Simulation summary

rev-vdW-DF2 predicts that atomic Cl adsorbed on Al/Ir-terminated IrAl(110) has a change in zero-point vibrational energy (ZPVE) upon adsorption of 0.02 eV, a net QTAIM charge on the adsorbate of -0.66 e, a change in work function due to adsorption of one adsorbate per 1.02 nm² of -0.01 eV and a largest harmonic frequency of the adsorbed species of 225 cm⁻¹.